Computed values

Crystal & Symmetry & Case & Functional & Result \\
\hline
Ag$_{3}$CoSc$_{4}$ & P4/mmm, tetragonal & uniaxial [001] strain of +2.4% & EV93 & average DOS within approximately ±0.2 eV of the Fermi level 0.827 states/eV per atom; spin polarisation near the Fermi level 1.89 %; maximum spin magnetic moment on a single atom 0.949 μB \\
Al$_{5}$Rh$_{4}$Ti & P4/mmm, tetragonal & (001) in-plane biaxial strain of -0.75% & PBEsol & average DOS within approximately ±0.2 eV of the Fermi level 0.337 states/eV per atom; strain energy E$_{s}$ 1.362 meV atom⁻¹; mean in-plane stress (negative in compression) -1.963 GPa \\